When an N atom (in C9H24N3Zr; bonded to 2 C and Zr; N-C 1.45 Å, N-Zr 2.03 Å; one of 2 alike) of the adsorbed product of the step O-H* + Zr(NEtMe)4 → O-Zr(NEtMe)3* + HNEtMe on amorphous Ta2O5 with 4.7 OH per nm² (coverage 0.79 per nm²) is calculated with HSE06 ΔSCF on r2SCAN+rVV10 geometries (remark: its lab check passed, but had no case like this; one small patch, and a learned potential made the glass; the surface is metastable, as it has a lower form; the product may have lower forms), the N 1s binding energy (referenced to the vacuum level of the adsorbate-free surface, calibrated to one measured line) is 402.35 eV.